First-principles data

1. Mg4NiPd2 (space group R-3m): r²SCAN palladium electric field gradient (Vzz) 1.51 ×10²¹ V/m², Pd quadrupolar asymmetry parameter ηQ 0.00, size of the Pd NMR quadrupolar coupling CQ 24.1 MHz, highest NQR transition frequency for Pd 7.23 MHz
2. NaMgInCl6 (space group P-31c): r2SCAN+rVV10 chlorine electric field gradient (Vzz) 9.72 ×10²¹ V/m², Cl quadrupolar asymmetry parameter ηQ 0.97, size of the Cl NMR quadrupolar coupling CQ 19.2 MHz, highest NQR transition frequency for Cl 11.0 MHz